{"formula": "monoclinic Ga2O3", "case": "substitutional Fe on the Ga site, Ga octahedral site, q=+1, 2 unpaired spins", "xc": "GGA-PBEsol", "remark": "sensitive to a small gap between the defect's levels", "minimum principal value of the onsite force-constant tensor Φii of the iron atom [eV/Å²]": 25.3, "intermediate principal on-site spring constant k_mid of iron [eV/Å²]": 28.0, "largest eigenvalue of the on-site force-constant matrix of Fe [eV/Å²]": 31.2}